DFT results

Within B3LYP-D4/C-PCM, the second transition state in the aqueous cleavage of the Si-H bond of SiH(SiH3)2-H (a cluster model of silicon) by HF2⁻ (2 further explicit waters, etchant at 1 mol/L, associative path; at this point: Si-H breaks and H transfer) is found to have a Si–H distance to the leaving group of 1.873 Å and an imaginary frequency magnitude of 372 1/cm.
An O atom (neighbours Zn at 1.91 Å (which has 4 O), Zn at 2.01 Å (5 O), In at 2.18 Å (5 O), In at 2.32 Å (6 O); 1.87 Å from the defect) at an O vacancy holding one H (charge +1; as H on metal; the missing O was bonded to 1 In, 1 Ga and 1 Zn; nearest metals In at 1.9 Å, Ga at 2.3 Å, Zn at 2.4 Å, In at 2.8 Å and In at 3.4 Å) in am-InGaZnO4 was studied in HSE06 ΔSCF on r2SCAN geometries (remark: not checked against measurements; a learned potential made the glass; without the cell's charged background, about 0.2 eV higher per unit of positive charge), where its oxygen 1s core-level binding energy minus its mean value in the film without defects equals 0.19 eV.
S replacing Ru at the coincidence interface between RuAl(110) and Ti(0001) (solute coverage 1 atom per 1.26 nm², 10:18 coincidence cell, 5.3° rotation, Ti strained -2.2% and -4.2%) was studied in DFT (r2SCAN) (remark: not checked against measurements; an idealized interface, with no sites tried inside the Ti; the solute relaxes over 1 Å off that site), where its lowest segregation energy, referenced to a substitutional site in bulk RuAl (negative values favour segregation) equals -1.20 eV.
the gas-phase dissociative ionization e⁻ + SiH2(NMe2) → SiH2⁺ + NMe2 + 2 e⁻ was studied in ωB97M-V//ωB97X-D3(BJ) (remark: not checked against measurements), where its 0 K thermochemical threshold energy equals 11.91 eV.
an isolated system of one neutral hydrogen atom and one neutral selenium atom (lowest electronic state obtained, classical binary collision, repulsive part of the potential only, energy in the centre-of-mass frame) was studied in scalar-relativistic LDA (remark: not checked against measurements), where its momentum-transfer cross section at 100 eV equals 0.901 Å², its momentum-transfer cross section at 300 eV equals 0.393 Å², its momentum-transfer cross section at 1000 eV equals 0.138 Å² and its momentum-transfer cross section at 3000 eV equals 0.0438 Å².
Within DFT (r2SCAN), hexagonal wurtzite AlN containing boron on 16.7% of cation sites, arranged as whole columns along [0001] (variable-cell relaxation to zero stress, Al40B8N48 supercell, single-domain state) (remark: the same calculation in r2SCAN+rVV10 missed its lab check) is found to have a piezoelectric coefficient d33 of 4.6 pm/V, a piezoelectric coefficient d31 of -1.8 pm/V, a piezoelectric coefficient d15 of -1.2 pm/V and a d33,f of a substrate-clamped film along the c axis of 3.52 pm/V.
Within RPBE, complex of one Al atom on an Mo site and one Mo vacancy in Al5Mo (No. 167) (remark: the same calculation in r2SCAN missed its lab check on diffusion in compounds) is found to have an effective energy of formation of the defect at 300 °C, stoichiometric crystal of 1.69 eV.
Within DFT (r2SCAN), an isolated 4.12 nm thick (0001) slab of tungsten carbide (No. 187) (29 atomic planes, top and bottom surfaces terminated by tungsten) is found to have a geometry-optimised interlayer separation (layers 1 and 2 from the top) of 1.355 Å, a geometry-optimised interlayer separation (layers 2 and 3 from the top) of 1.445 Å and a geometry-optimised interlayer separation (layers 3 and 4 from the top) of 1.409 Å.
the third transition state in the aqueous cleavage of the Ta-O bond of TaO(OH)2-OTaO(OH)2 (a cluster model of Ta2O5) by NH2OH (by its O) (3 further explicit waters, etchant at 1 mol/L, a path on which the metal first binds the new group; at this point: Ta-O breaks) was studied in ωB97M-V/SMD//B3LYP-D4, where its Ta–O(leaving group) Wiberg bond index equals 0.04, its partial charge on the central Ta from IAO population analysis equals 1.93 e and its intrinsic atomic orbital (IAO) charge of the departing oxygen equals -0.83 e.
An F atom (bonded to Ti, and to Al of the surface; one of 2 alike) of intact adsorbed TiF4 on pristine RuAl (110) facet (coverage = 1.00/nm2) was studied in RPBE ΔSCF on r2SCAN+rVV10 geometries (remark: its lab check passed, but had no case like this), where its binding energy E_b of the fluorine 1s level with respect to the Fermi energy after calibration to one experimental line equals 684.53 eV.
Within harmonic transition-state theory on RPBE//rev-vdW-DF2, the reaction TiI4* + Al* → TiI3* + AlI* on Al-terminated γ-TiAl(110) (remark: may include the slab's own magnetism; an adsorbed state has a lower form, perhaps behind a barrier; DFT didn't follow the whole path) is found to have a log10(k_f/s⁻¹) at 200 °C, per site at unit coverages of 9.8, a log10(k_f/s⁻¹) at 300 °C, per site at unit coverages of 10.2 and a log10(k_f/s⁻¹) at 400 °C, per site at unit coverages of 10.5.
N-doped amorphous In-Ga-O (one N_O, In:Ga = 1:1) (on a fourfold-coordinated O site with Ga (1.82, 2.01 Å) and In (2.16, 2.20 Å) neighbors in the defect-free host) was studied in DD-PBE0 (remark: a learned potential made the glass; not checked against measurements, and a related check on crystals missed; a single hole may be bound too weakly; one site in one model), where its donor level (+/0) below E_c equals -0.01 eV and its donor level (+/0) above E_v equals 3.51 eV.
a parallel bilayer of CdI2-type CaCl2 on InSe in AbbA BcA stacking (sites lettered from the bottom, anions in capitals, strained to a common lattice) was studied in rev-vdW-DF2 (remark: not checked against measurements; sensitive to the choice of valence shells), where its d_int (distance between the layers' facing atomic planes) equals 3.080 Å.
The reaction Ru(tmm)(CO)3 → Ru(tmm)(CO)2* + CO (Ru(tmm)(CO)3 = tricarbonyl(trimethylenemethane)ruthenium) at a full inhibitor layer of (dimethylamino)dimethyl(octyl)silane (bound by SiMe2(nOct)(NMe2) + H* → SiC10H23* + C2H7N; 0.7 per nm²) on methylated amorphous SiO2 with 2.8 Si-CH3/nm² and 1.4 OH/nm² (model of SiOCH) (1.45 nm² periodic slab, gas held at 10 Pa) was studied in transition-state theory on HSE06-D3(BJ)//r2SCAN+rVV10 (remark: not checked against measurements; one patch of a glass that a learned potential made; the slab may have a lower form; with estimated vibrations), where its log10(net TOF / s⁻¹) at 150 °C, without competing reactions equals -18.2, its log10(net TOF / s⁻¹) at 250 °C, without competing reactions equals -14.8 and its log10(net TOF / s⁻¹) at 350 °C, without competing reactions equals -12.5.
Within ωB97M-V//ωB97X-D3(BJ), the gas-phase dissociative ionization e⁻ + α-terpinene → C9H13 (SMILES C[CH]C1=CC=C(C)CC1) + CH3⁺ + 2 e⁻ (parent molecule: 1-isopropyl-4-methyl-1,3-cyclohexadiene) is found to have a 0 K thermochemical threshold energy of 12.59 eV.
the gas-phase reaction Cu(Me-amd)2 + H2O → Cu(OH)(Me-amd) + HMe-amd (Me-amd: N,N'-dimethylacetamidinato) was studied in transition-state theory on ωB97M-V//PBE0-D3(BJ) (remark: not checked against measurements; the saddle lies below the separated products; the reactants first form a complex; the barrier from the reactants' complex may be much higher), where its log10 of the pseudo-first-order rate constant in s⁻¹ at 100 Pa of co-reactant and 200 °C equals 2.1, its log10 of the pseudo-first-order rate constant in s⁻¹ at 100 Pa of co-reactant and 300 °C equals 2.2 and its log10 of the pseudo-first-order rate constant in s⁻¹ at 100 Pa of co-reactant and 400 °C equals 2.2.
the gas-phase reaction Ga(NMe2)3 + H2S → Ga(NMe2)2(SH) + HNMe2 was studied in PBE0-D3(BJ), where its magnitude of the imaginary frequency at the transition state equals 321 1/cm, its r‡(S···H), breaking equals 1.467 Å, its r‡(Ga···N), breaking equals 1.907 Å, its N···H separation in the TS structure for the nascent bond equals 1.614 Å and its Ga···S separation in the TS structure for the nascent bond equals 2.757 Å.
The reaction Si-C + HF → Si-F + H-C of one molecule with one Si-C bond in amorphous hydrogenated silicon carbonitride (a-SiCN:H) containing 21 at.% hydrogen (Si46N32C26H28 model) (at one bond of length 1.96 Å chosen for a low saddle-point energy, nearest neighbours 1 N and 3 C for the attacked Si and 4 Si for the leaving C (at 85°, 110° and 132° relative to the bond)) was studied in PBE0-D3(BJ) on r2SCAN+rVV10 geometries (remark: the glass is a bond-switching model; this glass's gap and easiest reactions may be those of defects), where its theoretical supercell bandgap at the Γ point prior to insertion of the molecule equals 4.64 eV, its theoretical reactant-state energy gap of the cell at the Gamma point (molecule alongside) equals 4.61 eV, its theoretical band gap E_g at Γ for the transition structure equals 4.75 eV and its theoretical Γ–Γ gap of the periodic cell in the product configuration equals 4.56 eV.
the aqueous cleavage of the Si-N bond of Si(OPO(OH)2)(OH)2-NHSiH3 (a cluster model of nitride in phosphoric acid) by H3PO4 (3 additional explicit H₂O, etchant at 1 mol L⁻¹, associative reaction path) was studied in LC-ωPBE-D3(BJ)/SMD//B3LYP-D4 (remark: this method missed its lab check), where its reactant-complex free energy at 25 °C, referenced to the free reactants equals -7.8 kJ/mol, its ΔG‡(TS1) relative to separated reactants (Si–O formation + 2 H transfers, 25 °C) equals 3.2 kJ/mol, its free energy ΔG of the reaction intermediate referenced to infinitely separated reactants (adduct, 25 °C) equals -37.0 kJ/mol, its Gibbs free energy change ΔG on going from the separated reactants to the second TS (Si–N scission) at 25 °C equals -2.5 kJ/mol and its G(product complex) − G(separated reactants) at 25 °C equals -75.4 kJ/mol.
thermal ALD, film: NiSi2, starting surface: NiSi2(111), Si-terminated, pulse sequence: NiCl2, Si2H6 (doses: 10 Pa for 2 s then 100 Pa for 10 s, with 5 s purges) was studied in a mean-field microkinetic model on optB88-vdW//rev-vdW-DF2 (worse than guessing on published processes) (remark: this model missed its lab check; growth from the precursor alone may be false; some by-products' volatility is assumed; saturation is unsure, as dense layers rebuild the surface; self-limited growth; the amount may depend on the film's assumed reach), where its net GPC (Ni, 200 °C) equals 15 atoms/nm², its net GPC (Si, 200 °C) equals 30 atoms/nm², its net GPC (Ni, 300 °C) equals 30 atoms/nm² and its net GPC (Si, 300 °C) equals 59 atoms/nm².
an isolated pair of neutral B and Os atoms (lowest electronic state found, spin-unrestricted) was studied in scalar-relativistic r2SCAN, where its 2M_S at R = 1.1 Å equals 1, its 2M_S at R = 1.2 Å equals 1, its 2M_S at R = 1.3 Å equals 1 and its 2M_S at R = 1.5 Å equals 3.
tetragonal (P42/nmc) HfO2 with Fe on 12.5% of the cation sites and compensating vacancies on 3.12% of the O sites (stress-free, one quasi-random Hf28Fe4O62 cell) was studied in r2SCAN+rVV10 (remark: the tetragonal cell is distorted, and is tetragonal only on average), where its mean Bader net atomic charge on iron equals 1.84 e, its mean Bader net atomic charge on hafnium equals 2.73 e and its mean Bader net atomic charge on oxygen equals -1.35 e.
Within rev-vdW-DF2, the reaction AlCpI* → Al(Cp)* + I* on Al/Co-terminated CoAl(110) (remark: this method puts whole depositions too far uphill) is found to have a ΔE_r (each adsorbed species calculated separately) of -0.31 eV.
gaseous CrO2Cl2 was studied in PBE0-D3(BJ), where its dipole moment equals 0.69 D, its E_HOMO equals -9.80 eV, its theoretical frontier orbital energy gap equals 4.83 eV, its zero-point vibrational energy (ZPVE) equals 27.3 kJ/mol, its standard-state entropy at 298 K equals 326 J/(mol K) and its ω of the strongest IR band (harmonic) equals 1132 1/cm.
Within DFT (r2SCAN), the complex formed by substitutional Zr and a single vacancy (ZrRh–VRh) in fcc rhodium metal (at the energy minimum of the migration path) (remark: the same calculation in PBEsol missed its lab check) is found to have an Ω_rel of 1.1 Å³.
The reaction CF3COOH → O2CCF3* + H* (opening one of the surface's Si-N bonds) on amorphous Si3N4 film surface with NH2 and NH site densities of 4.3 and 4.3 nm⁻², respectively (1.16 nm² supercell) was studied in optB88-vdW//r2SCAN+rVV10 (remark: not checked against measurements; its edge-sharing tetrahedra may be unusually reactive; one patch of a glass that a learned potential made; the slab has a lower form), where its reaction energy from the separated reactants to the adsorbed products equals -1.53 eV.
Within ωB97M-V//ωB97X-D3(BJ), gaseous Ag(Me-amd) (name: (N,N'-dimethylacetamidinato)silver) is found to have a weight of Ag-centered 5s orbitals in the rearranged anion's excess-electron orbital of 78 %, a weight of N-centered 2p orbitals in the rearranged anion's excess-electron orbital of 5 %, a contribution from outside the free atoms' occupied shells to the added electron's orbital in the rearranged anion of 12 % and a r_rms of the excess-electron orbital (rearranged anion) of 2.3 Å.
a substitutional Mo atom in the top layer of Nb(110) was studied in BEEF-vdW on rescaled rev-vdW-DF2 geometries (remark: the same calculation in rev-vdW-DF2 missed its lab check on pure metals), where its E_f(Mo_Nb) with respect to solid Mo and Nb equals 0.08 eV and its segregation energy ΔE_seg referenced to a like site 4.6 Å beneath the surface (negative values favour this site) equals 0.34 eV.
Within r2SCAN on r2SCAN+rVV10 geometries, a free-standing slab model of the anatase (I41/amd) TiO2 (112) surface containing 6 cation layers (1 O replaced by 2 Cl apiece on each surface per 29 Å² cell) (remark: not checked against measurements; these methods wrongly put other TiO2 phases below rutile) is found to have an energy relative to the bulk rutile (P42/mnm) phase and free HCl and H2O at 0 K of 133.7 meV per cation and a ΔE_bulk of the parent crystal vs. rutile (P42/mnm) of -42.5 meV per cation.
Interstitial Si in 4H-SiC (P63mc) (net spin 0 μB at charge +4 and 1 μB at charge +3, in a metastable form at charge +4) was studied in hybrid DFT (HSE06) (remark: one charge is never the lowest (negative U); an unsure charge correction), where its mass-weighted structural difference ΔQ = (Σ m_i ΔR_i²)^½ between charge states +4 and +3 equals 1.04 amu^½ Å and its largest atomic displacement between the +4 and +3 charge states equals 0.11 Å.
Within DFT (r2SCAN), F_i defect in amorphous In-Ga-Zn oxide, cation ratio In:Ga:Zn = 3:1:1 (fluoride site at q = -1, bond lengths F–In 2.20 and 2.23 Å, F–Zn 2.25 Å, E_F at the CBM, relative to ½F2) (remark: a learned potential made the glass; not checked against measurements; one site in one model) is found to have a formation energy of the defect in the -1 charge state of -2.72 eV.
Within DFT (r2SCAN), ZnO (space group P6_3mc) doped with 5.9×10²⁰ cm⁻³ of Sb replacing 1.39% of the Zn atoms (periodic array of neutral dopants, at the undoped r2SCAN lattice, a competing form, site symmetry 1) (remark: not checked against measurements) is found to have an E − E(preferred form, site symmetry 3m) of -0.03 eV, an average Sb nearest-neighbor distance of 2.111 Å, a length of the shortest bond to antimony of 2.044 Å, a maximum nearest-neighbour distance of Sb of 2.148 Å and a distance of Sb from the ideal lattice position of 0.27 Å.